Simulation summary

Formula; Case; Theory; Remark; Result
Si(100)-(2×1), with one H on each dimer atom, carrying the product of Mo(CO)6 → Mo(CO)5* + CO; H2 adsorbed, 1.18 nm² cell; r2SCAN+rVV10; -; minimum adsorbate–surface H–H distance 2.53 Å
AlN(0001), with NH2 on three in four of the top Al atoms and NH3 on the rest; 3-hexyne adsorbed, 1.00 nm² cell; r2SCAN+rVV10; the polar slab has an unscreened field; "minimum adsorbate–surface H–H distance 2.24 Å; net charge of the adsorbed molecule by Bader charge analysis -0.01 e"